Computed values

LaTiAlGe2(100) surface (I-4m2), 4.1 Å thick layer by r2SCAN+SOC -> E_vac − E_CBM 4.18 eV
HfSe3 (P2_1/m), magnesium atom occupying a hafnium lattice site (Mg_Hf), 1/8 substitution by HSE06 -> DOS within ~0.4 eV of EF 0.251 states/eV per atom
Pd3NiSi4 (Pm), neutral silicon vacancy (V_Si) (site 3 of 4), 32-site supercell by MS0 -> DOS within ~0.4 eV of EF 0.244 states/eV per atom
InAl3P2Sb2(11-20) surface (R3m), 10.5 Å thick layer by PBEsol+D3 -> E_vac − E_CBM 4.24 eV
H3GaNF3 (Aem2) by r2SCAN -> heat of formation -1.72 eV atom⁻¹
LaPt4CuAlGa (P2/m) by r2SCAN -> mean nearest-neighbour (NN) distance of aluminum for a coordination number of 7 2.590 Å, mean nearest-neighbour (NN) distance of gallium for a coordination number of 7 2.619 Å
AgCd2AlS4 (I-42m), germanium atom occupying an aluminum lattice site (Ge_Al), 1/4 substitution by HSE06 -> calculated largest energy gap near the Fermi level 1.738 eV, calculated energy gap between occupied and unoccupied states 0.000 eV
Sc2BiSbTe6 (Pm), sheet, 2 layers by HSE06+D3 -> avg. NN distance rNN 2.925 Å, thickness d from the bottommost to the topmost atom 17.51 Å, mean interlayer d-spacing 10.39 Å